Computed values

DFT-r2SCAN predicts that a Ge1 Nb1 Ti1(101) slab (P4/nmm) (9.7 Å thin film) has a work function of 3.18 eV.

DFT-r2SCAN gives a dibarium nitride(10-11) slab (R-3m) (6.7 Å thin film) a work function of 2.14 eV.

DFT-r2SCAN predicts that a Ga1 Rh1 Zr4(100) slab (I422) (16.6 Å thin film) has a work function of 3.31 eV.

DFT-PBEsol predicts that the (110) surface of TiAgAl2 (P4mm) (6.3 Å film) has a work function of 4.20 eV.

DFT-HSE06 gives a (100) film of InBiS2 (about 12 Å thick (on the ordered crystal's own axes), with Se for the outermost S) (remark: doubtful) a work function of 4.51 eV.

DFT-HSE06 predicts that a Mo1 Nb1 W1(100) slab (C2/m) (7.8 Å thin film) has a work function of 3.96 eV.

DFT-r2SCAN gives a (10-10) film of Bi2 In1 Pd6 (thickness ≈ 13 Å, indices referred to the ordered cell, Zn substituted for the outermost Pd) a work function of 4.13 eV.

DFT-PBEsol predicts that a Ge1 Sb2 Zr6(10-10) slab (P-62m) (13.0 Å thin film) has a work function of 3.80 eV.

DFT-HSE06 predicts that the (10-10) surface of Ta4W2Mo3 (P-3m1) (11.7 Å film) has a work function of 4.08 eV.

DFT-HSE06 gives Ta on the Hf site (Ta_Hf) in a sheet of Hf1 S2 Se2 Ti1 (1 in every 6 substituted) (remark: doubtful: a missing or small moment may come from starting with too little spin, or none) a work function of 5.13 eV.

DFT-r2SCAN gives a Sc8 Te1(10-10) slab (P-62m) (7.2 Å thin film) a work function of 3.40 eV.

AM05 gives an As1 Y1 Zr1(100) slab (P4/nmm) (10.2 Å thin film) a work function of 2.87 eV.

DFT-r2SCAN predicts that a Ca1 Co1 Ge2 Ni1(100) slab (I-4m2) (7.9 Å thin film) has a work function of 4.16 eV.

DFT-PBEsol predicts that a B6 Nb2 Y1(10-10) slab (P6/mmm) (9.4 Å thin film) has a work function of 5.01 eV.

DFT-r2SCAN predicts that a Mo1 Nb4(110) slab (I4/m) (20.6 Å thin film) has a work function of 3.68 eV.

BEEF-vdW predicts that a Co1 Cu1 Sn6(10-10) slab (R-3) (5.3 Å thin film) has a work function of 4.64 eV.